* tetragonal copper chromite (I4_1/amd, No. 141): r2SCAN volumetric mass density 5.47 g/cm^3, energy relative to the most stable decomposition products 6 meV atom⁻¹, cohesive energy 5.13 eV per atom [observed: density 5.4 g/cm³ (tetragonal, 298 K)]
* C4MoOsU2 (Pmn2_1, No. 31): r2SCAN (remark: the crystal is unstable) negative of the reaction energy with ice 3.35 eV per molecule
* Sr2CrMoO6 (Fm-3m): PBE maximum local magnetic moment 2.00 μ_B, spontaneous magnetization 0.19 T, absolute DOS spin polarization at EF 100 %, magnetic energy difference ΔE = E_other − EFM (lowest-energy other order) 176 meV per magnetic atom
* HfMoO4(TeO3) (P-1): r2SCAN+D4 theoretical bandgap 3.90 eV
* double perovskite barium gadolinium niobate (I4/m, No. 87): r2SCAN volumetric mass density 6.71 g/cm^3, energy relative to the most stable decomposition products -56 meV atom⁻¹, cohesive energy 6.50 eV per atom
* AlCuMnNi5 (Immm, No. 71): r2SCAN maximum local magnetic moment 3.55 μ_B, spontaneous magnetization 0.69 T, absolute DOS spin polarization at EF 27 %, magnetic energy difference ΔE = E_other − EFM (lowest-energy other order) 138 meV per magnetic atom
* Al2LiNbO6 (R3, No. 146): r2SCANh formation energy per atom -3.01 eV per atom
* Ni3RbS4Tl (Fmm2, No. 42): r2SCAN+rVV10 average sound velocity vm 1.64 km s⁻¹, longitudinal sound velocity along the fastest direction 3.99 km s⁻¹, minimum sound velocity over all directions 0.97 km s⁻¹, polycrystalline specific acoustic impedance ρv_L 15.4 MRayl, minimum lattice thermal conductivity at 300 K (Cahill model) 0.43 W/(m·K)